Crystal	Space group	Case	Theory	Remark	Result
cubic palladium	Fm$\bar{3}$m, cubic	sheared along [11$\bar{2}$] on (111), cell otherwise free to relax	DFT-r2SCAN	a lower, probably false magnetic state was set aside	shortest Pd–Pd bond length at peak stress among bonds present in the unstrained crystal 2.71 angstrom; max. Pd-Pd interatomic distance at max. stress (zero-strain neighbor list) 3.00 angstrom
L10 PdZn	P4/mmm, tetragonal	-	rev-vdW-DF2	-	d$_{min}$(Pd-Pd) 2.888 angstrom; minimum Pd-Zn distance 2.656 angstrom; d$_{min}$(Zn-Zn) 2.888 angstrom
monoclinic palladium diphosphide	C2/c, monoclinic	-	rev-vdW-DF2	-	d$_{min}$(Pd-Pd) 3.123 angstrom; d$_{min}$(P-P) 2.227 angstrom; minimum P-Pd distance 2.353 angstrom